DFT results

Compound  System  Theory  Remark  Result
gaseous GaClBr2  name: dibromochlorogallium  ωB97X-D3(BJ)  -  harmonic frequency 1 of 6 (lowest to highest) 86 1/cm; harmonic frequency 2 of 6 (lowest to highest) 108 1/cm; harmonic frequency 3 of 6 (lowest to highest) 124 1/cm; harmonic frequency 4 of 6 (lowest to highest) 272 1/cm; harmonic frequency 5 of 6 (lowest to highest) 371 1/cm; harmonic frequency 6 of 6 (lowest to highest) 460 1/cm
the aqueous half-reaction [Ru(NH3)(H2O)5]⁴⁺ + e⁻ ⇌ [Ru(NH3)(H2O)5]³⁺  -  ωB97M-V/SMD//B3LYP-D4 with 12 explicit outer waters  the method's mean absolute error on like measurements is 0.19 V  standard half-cell reduction potential versus SHE 2.19 V